First-principles data

thermal ALD cycle MoO₂I₂ / purge / (CH₃)₂NNH₂ / purge for Mo on Mo(110), doses: 10 Pa for 2 s then 100 Pa for 10 s, with 5 s purges | a mean-field microkinetic model on rev-vdW-DF2 (worse than guessing on published processes) (remark: this model missed its lab check; saturation is unsure, as dense layers rebuild the surface; no growth of Mo, with solid MoO2 favoured; that may be false, as this functional puts deposition too far uphill) | net Mo growth per cycle (400 °C): 0.00 atoms/nm²